{"formula": "Ru3Ni surface alloy on Ru(0001), confined to the top layer", "xc": "DFT-PBEsol", "remark": "the added element's arrangement is assumed", "work function [eV]": 5.1}